First-principles data

1. bare tetragonal SrTiO3(001), SrO-ended, ordered monolayer of the amine C6H7N (R-NH2 → RNH2*, R = phenyl), areal density 4.95 nm⁻², 3-molecule supercell: rev-vdW-DF2 (remark: this kind of calculation missed its lab check; protons moved, so the layer isn't quite the equation's product) film thickness from the topmost atom of the uncoated substrate to the topmost atom of the monolayer, ignoring hydrogen 5.9 angstrom
2. an extra Rh atom in amorphous SiBCN with 8% H, charge +1, Fermi level at mid-gap, mean over cells' lowest sites: r2SCAN+rVV10 on r2SCAN geometries (remark: not checked against measurements; the glass is a bond-switching model; the guest binds to a flaw of the glass in some cells; charge or spin leaves the guest in some cells; an electronic state is unsure; the glass settled further in some cells) solution energy with respect to elemental bulk Rh 0.18 eV, E_sol (ref. free Rh atom) -5.61 eV
3. diffusion of the interstitial C along the Σ9 (221)[1-10] symmetric tilt grain boundary in CsCl-type NiAl: DFT-PBEsol (remark: not checked against measurements) E_seg relative to the same defect in bulk NiAl (negative = bound) -1.06 eV
4. layered hexagonal (held flat) GaN with Ca on 8.33% of the cation sites and Hf on 8.33% of the cation sites, clamped to the wurtzite phase's (0001) plane at 0% biaxial strain, one quasi-random Ga40Ca4Hf4N48 cell: r2SCAN+rVV10 ECN of N 3.0, average bond length of N 1.886 angstrom